Compound & Space group & System & Theory & Remark & Seebeck coefficient at 900 K (doping 1e+18 per cm³) [μV/K] & Seebeck coefficient at 900 K (doping 1e+19 per cm³) [μV/K] & Seebeck coefficient at 900 K (doping 1e+20 per cm³) [μV/K] \\
\hline
Sr$_4$N$_2$S & Cmcm, orthorhombic & free carriers (electrons) & r2SCAN+SOC & The undoped crystal's own electrons and holes change the coefficient by 10 μV/K or more up to 10¹⁸ per cm³ at 900 K, and the second set's often at heavier doping and lower temperature too. Those values hang on the gap, and on giving electrons and holes the same relaxation time. r2SCAN usually makes a gap too narrow. HSE06 gives these bands a gap of 1.32 eV & -453 & -313 & -142 \\